At the r²SCAN+rVV10 level, YScSb (space group I4/mmm) shows an Y 4d projected DOS at the Fermi level (states/eV per Y atom) of 1.16, a Sc 3d projected DOS at the Fermi level (states/eV per Sc atom) of 1.10, a Sb 5s projected DOS at the Fermi level (states/eV per Sb atom) of 0.007 and a Sb 5p projected DOS at the Fermi level (states/eV per Sb atom) of 0.063. According to r2SCAN, Ir2HfIn (space group I4/mmm) has an Ir 5d projected DOS at the Fermi level (states/eV per Ir atom) of 0.19, a Hf 5d projected DOS at the Fermi level (states/eV per Hf atom) of 0.23, an In 5s projected DOS at the Fermi level (states/eV per In atom) of 0.022 and an In 5p projected DOS at the Fermi level (states/eV per In atom) of 0.13. At the r2SCAN level, BaCu2In (space group P63/mmc) shows a Ba 5d projected DOS at the Fermi level (states/eV per Ba atom) of 0.71, a Cu 3d projected DOS at the Fermi level (states/eV per Cu atom) of 0.13, an In 5s projected DOS at the Fermi level (states/eV per In atom) of 0.036 and an In 5p projected DOS at the Fermi level (states/eV per In atom) of 0.92. According to r²SCAN+rVV10, La6PtSe2S3 (space group C2/m) has a La 5d projected DOS at the Fermi level (states/eV per La atom) of 0.66, a La 4f projected DOS at the Fermi level (states/eV per La atom) of 0.11, a Pt 5d projected DOS at the Fermi level (states/eV per Pt atom) of 0.11, a Se 4p projected DOS at the Fermi level (states/eV per Se atom) of 0.050 and a S 3p projected DOS at the Fermi level (states/eV per S atom) of 0.059. At the r2SCAN level, Ag4ZnPd3O8 (space group C2/m) shows an Ag 4d projected DOS at the Fermi level (states/eV per Ag atom) of 0.048, a Zn 3d projected DOS at the Fermi level (states/eV per Zn atom) of 0.010, a Pd 4d projected DOS at the Fermi level (states/eV per Pd atom) of 0.61 and an O 2p projected DOS at the Fermi level (states/eV per O atom) of 0.19. According to r2SCAN, Zr2BSe (space group R-3m) has a Zr 4d projected DOS at the Fermi level (states/eV per Zr atom) of 0.50, a B 2p projected DOS at the Fermi level (states/eV per B atom) of 0.13 and a Se 4p projected DOS at the Fermi level (states/eV per Se atom) of 0.11. At the r2SCAN level, V3Mo3B4 (space group Amm2) shows a V 3d projected DOS at the Fermi level (states/eV per V atom) of 0.95, a Mo 4d projected DOS at the Fermi level (states/eV per Mo atom) of 0.46 and a B 2p projected DOS at the Fermi level (states/eV per B atom) of 0.080. According to r2SCAN, Mn2Ni2GeSi (space group Pmc21) has a Mn 3d projected DOS at the Fermi level (states/eV per Mn atom) of 0.44, a Ni 3d projected DOS at the Fermi level (states/eV per Ni atom) of 0.27, a Ge 4s projected DOS at the Fermi level (states/eV per Ge atom) of 0.024, a Ge 4p projected DOS at the Fermi level (states/eV per Ge atom) of 0.19 and a Si 3p projected DOS at the Fermi level (states/eV per Si atom) of 0.20.